{"formula": "reaction Ir(EtCp)(chd)* → Ir(cyclo[C(CHCH3)CHCHCHCH])(chd)* + H* on Ir(211) precovered with 7.7 CO per nm²", "case": "1.82 nm² cell, chd: 1,3-cyclohexadiene", "xc": "optB88-vdW//rev-vdW-DF2", "remark": "the same calculation in rev-vdW-DF2 missed its lab check on clean surfaces' barriers; an adsorbate's ring lies on the surface, and has nearly left its metal; the barrier may be far too high, as the path may not begin at the reactant's lowest pose", "ETS − EIS, with the adsorbed reactant as initial state [eV]": 1.63}